compound & space group & case & method & remark & result \\
\hline
Ti$_{6}$CO$_{2}$ & Pnnm & - & HSE12s & - & DOS within ~0.4 eV of E$_{F}$ 0.493 states/eV per atom \\
ordered W$_{0.5}$Mo$_{0.5}$Al & P4mm & (1 1 0) slab, 4.6 Å slab & r2SCAN+rVV10 & - & DOS within ~0.2 eV of E$_{F}$ 0.341 states/eV per atom \\
LuCuSi & P6$_{3}$/mmc & - & PBEsol & - & DOS within ~0.2 eV of E$_{F}$ 0.378 states/eV per atom \\
CaMg$_{2}$S$_{3}$ & Immm & - & SCAN+rVV10 & - & directionally averaged hole effective mass (harmonic mean) 0.566 m_0 \\
Ti$_{2}$MoN$_{3}$ & P4/mmm & - & vdW-DF-C09 & doubtful: it includes the strain energy of another functional's geometry & mixing enthalpy with respect to Pm-3m MoN and Pm-3m TiN -15.68 meV/atom \\
BaPtBiO$_{6}$ & P312 & point defect S$_{O}$, site fraction 1/18 & r2SCAN+SOC & - & DOS within ~0.4 eV of E$_{F}$ 0.453 states/eV per atom \\
ordered Ni$_{2}$Ge$_{0.5}$Si$_{0.5}$ & Pmn2$_{1}$ & - & PBEsol & - & length of lattice vector a 3.744 Å; cell parameter along the b axis 4.996 Å; lattice parameter c 7.091 Å; volumetric mass density 8.401 g/cc; avg. NN distance r$_{NN}$ 2.326 Å; minimum interatomic distance 2.301 Å \\
ordered ScSe$_{0.5}$S$_{0.5}$ & P6$_{3}$/mmc & neutral point defect V$_{Sc}$, 32-atom simulation cell, with respect to the elemental phases & SOGGA & doubtful: it includes the strain energy of another functional's geometry & defect formation enthalpy ΔH$_{f}$ 2.04 eV \\